Simulation summary

According to r2SCAN+rVV10, the reaction O-TaCl3(OH)* + H2O → O-TaCl2(OH)2* + HCl (co-reactant's ligand exchange; following O-H* + TaCl5 → O-TaCl4* + HCl and then O-TaCl4* + H2O → O-TaCl3(OH)* + HCl; the grafted Ta is bonded to one O and one OH of the surface) on α-cristobalite SiO$_2$(101) surface with 4.9 single silanol groups/nm² (simulation box cross-sectional area: 1.63 nm2) has a vacuum-aligned highest occupied eigenvalue of the initial slab of -8.04 eV, a slab ε$_{LUMO}$ referenced to the vacuum level (before reaction) of -4.02 eV, a highest occupied level of the slab relative to the vacuum level after the reaction and removal of any gaseous product of -7.90 eV and a slab ε$_{LUMO}$ referenced to the vacuum level (after the step, any evolved gas removed) of -3.60 eV.

At the r2SCAN with half a core hole level, an O atom (neighbours Ga at 1.83 Å (which has 4 O), Zn at 1.94 Å (4 O), Zn at 2.01 Å (5 O); 1.5 Å from the defect) at an O vacancy (charge +2; the missing O was bonded to 4 Zn; nearest metals Zn at 1.8 Å, Zn at 2.1 Å, Zn at 2.4 Å, Zn at 2.5 Å and Ga at 3.0 Å) in Ga-Zn-O in the amorphous phase (Ga:Zn at. ratio 1:1) (1 eV line broadening, absolute energy scale set by the measured peak of ZnO) (remark: such values missed their lab check; a learned potential made the glass) shows an O K-edge absorption onset at a cross section of 0.25 Mb of 531.69 eV, an absorption-weighted mean photon energy ⟨E⟩ at the O K edge from 528 to 548 eV of 538.98 eV, an energy position of peak 1 of 4 in the O K-edge X-ray absorption near-edge structure of 534.9 eV, an O K-edge NEXAFS peak energy (2nd peak out of 4) of 537.1 eV, an O K-edge XANES peak position (peak 3 of 4) of 542.6 eV and a position of the 4th of 4 absorption peaks at the O K edge of 545.5 eV.